Crystal & Space group & Case & Functional & Remark & Result \\
\hline
tetragonal Ti5Pd2 & I4/mmm & - & GGA-PBEsol & - & formation energy -0.28 eV atom⁻¹ \\
tetragonal BaTa4O6 & P4/mmm & - & r²SCAN & - & elastic stiffness coefficient c33 339.5 GPa; elastic stiffness coefficient c44 113.3 GPa; Hill-averaged Poisson ratio 0.245; polycrystalline P-wave velocity 6.016 km s⁻¹; transverse sound velocity v_t of the polycrystalline aggregate 3.497 km s⁻¹; Debye temperature Θ_D from the average sound velocity 490.6 K \\
tetragonal Au4SnSb & P4mm & - & SevenNet-l3i5 (machine-learned potential) & doubtful: it relaxed to a cell whose proportions differ from the given one's by over 8%; without LO-TO splitting & ω_max(Γ) 113 cm⁻¹ \\
SiGe5N8 & Pm & +3.6% shear strain between [001] and [010] & mBJ & - & average electron effective mass 0.33 m₀ \\